First-principles data

cubic ordered Cs0.75Rb0.25PbBr3 [Im-3m, No. 229]; PET-OMAD-S (machine-learned potential) (remark: doubtful: the cell and its end members may not have kept one structure); energy of mixing from CsPbBr3 and RbPbBr3 in the Pm-3m structure: -0.027 meV/atom